beta-Si₃N₄, Mg(Si)–B(Si) pair, charge -2, spin 1/2, about Cs symmetry, nucleus: Si with 4 N at 1.73 to 1.77 Å, 3.19 Å from the atom with the most spin, mean of 2 alike by HSE06 (remark: the isotropic part lacks core polarization) -> smallest-magnitude principal value of the ²⁹Si hyperfine tensor 1.72 MHz, ²⁹Si A-tensor principal component of second-largest magnitude 3.62 MHz, ²⁹Si A-tensor eigenvalue of greatest magnitude 3.66 MHz
amorphous multicomponent oxide with In, Ga and Zn cations in a mole ratio of 2:3:1, O atom (neighbours Zn at 1.93 Å (which has 4 O), Ga at 2.01 Å (5 O), Ga at 2.09 Å (5 O), In at 2.16 Å (5 O); 2.53 Å from the defect) at an O vacancy holding one H (charge +1; as H on metal; the missing O was bonded to 2 In, 1 Ga and 1 Zn; nearest metals Ga at 2.1 Å, In at 2.2 Å, Zn at 2.3 Å, In at 2.9 Å and Ga at 3.5 Å) by HSE06 on r2SCAN geometries (remark: such values missed their lab check; a learned potential made the glass) -> oxygen-17 quadrupolar coupling C_Q 2.13 MHz, EFG asymmetry parameter η 0.69
rutile TiO2 (P42/mnm), Al on Ti's site next to F on O's site, charge -1, spin 1/2, about C1 symmetry, nucleus: Ti with 6 O at 1.98 to 2.04 Å, with the most spin by PBEsol on HSE06 geometries (remark: not checked against measurements) -> CQ(⁴⁷Ti) 9.16 MHz
reaction Cu(Me-amd)* → Cu* + Me-amd* on Al-terminated θ-CuAl2(001) precovered with 16.4 H per nm², 1.46 nm² cell, Me-amd: N,N'-dimethylacetamidinate by harmonic transition-state theory on r2SCAN+rVV10//rev-vdW-DF2 (remark: the same calculation in rev-vdW-DF2 missed its lab check on clean surfaces' barriers; the saddle has no imaginary mode on a rigid slab; the surface itself rearranges; the layer rearranges into a higher form than its reference, and a lower one may exist; the search may have missed a lower arrangement of the layer; may include a further rebuilding of the surface; may be too fast, as any rise to the separated fragments isn't counted) -> log10(sr) at 300 °C, with sr the reactive sticking coefficient without blocking by the layer 0.0
P21/c Hf₀.₅Zr₀.₅O₂ with 6.25% of the cations replaced by La and 3.12% by W, unstressed, disorder represented by a single Zr₁₅Hf₁₄La₂WO₆₄ quasirandom cell by LDA (remark: not checked against measurements) -> calculated energy band gap (counting any defect levels) 2.50 eV
a-SiO₂ with 4.1 OH/nm², reaction O-H* + O-VO(OiPr)2* → (O)2VO(OiPr)* + iPrOH (later ligand exchange; following O-H* + VO(OiPr)3 → O-VO(OiPr)2* + iPrOH; the grafted V is bonded to one O of the surface), lateral cell area of 1.45 nm² by HSE06-D3(BJ)//r2SCAN+rVV10 (remark: not checked against measurements; one patch of a glass that a learned potential made) -> reaction energy to the separated products 1.23 eV, ΔE_rxn (adsorbed products, before desorption) 0.62 eV, desorption energy of the volatile product 0.61 eV
Zr-doped rutile GeO₂ (P42/mnm) with 2.08% of the Ge sites substituted (7.5×10²⁰ cm⁻³), neutral dopants arranged periodically, fixed undoped r2SCAN cell, without spin-orbit interaction by r2SCAN (remark: not checked against measurements) -> free carriers per dopant in the host bands 0.00
a 6-layer stack of BN in Ab Ca Bc Ca Ab Bc stacking, sites lettered from the bottom, anions in capitals by r2SCAN+rVV10 (remark: not checked against measurements) -> interlayer binding energy per interface 21.71 meV Å⁻²